Computed values

OH-terminated β-Ga2O3(010) with 5.8 terminal OH/nm² plus 5.8 bridging OH/nm², reaction O-GaEt2* + O3 → O-GaEt(CH2CH2-OOOH)* (oxidant's insertion; following O-H* + GaEt3 → O-GaEt2* + C2H6; the grafted Ga is bonded to one O and one OH of the surface), 1.37 nm² surface cell by r2SCAN+rVV10 → C-O distance at the transition state (a bond that the reaction forms) 3.27 Å, H-O distance at the transition state (a bond that the reaction forms) 1.25 Å, C-H distance at the transition state (a bond that the reaction breaks) 1.30 Å, lower bound on the transition state's imaginary frequency 794 cm-1